Calculated properties

Compound; Space group; Theory; Unscreened plasma energy of free electrons [eV]; Plasmonic quality −ε1/ε2 at 633 nm; Sunlight absorbed by an opaque piece [%]; Daylight through a 10 nm film [%]; Mean interband ε2 from 800 to 2500 nm
AgPd2Sn; #225; r²SCAN; 7.66; 1.0; 28; 53; 5.1